Calculated properties

compound	space group	system	functional	result
orthorhombic CaMgGeO$_4$	Pnma	-	r2SCAN meta-GGA	strongest infrared line wavenumber 697 cm^-1; I$_{IR}$ of the strongest band 481 km/mol; sum of IR intensities 3776 km/mol; wavenumber of the highest-lying longitudinal polar phonon 833 cm^-1
cubic MoZn$_6$	Fm$\bar{3}$m	-	r2SCAN meta-GGA	phonon free energy at 50 K 27 meV/atom; phonon free energy at 100 K 23 meV/atom; phonon free energy at 200 K 2 meV/atom; phonon free energy at 298 K -30 meV/atom; phonon free energy at 600 K -171 meV/atom; phonon free energy at 1000 K -418 meV/atom
monoclinic ZnMnSi$_2$O$_6$	C2/c	temperature: 300 K	r2SCAN+U	median group velocity of heat-carrying phonons along the direction of lowest thermal conductivity 2.6 km/s; median lifetime of heat-carrying phonons along the direction of lowest thermal conductivity 8.8 ps
trigonal ZnS	P3m1	temperature: 600 K	r2SCAN meta-GGA	lattice thermal conductivity 10 W/mK; isotope-pure lattice thermal conductivity (LTC) 11 W/mK; phonon thermal conductivity for a grain size of 100 nm 5.6 W/mK; lattice thermal diffusivity 5.0 mm²/s; isochoric heat capacity Cv 2.06 MJ/(m³ K); heat-capacity-weighted mean anharmonic linewidth relative to frequency (%) 4.0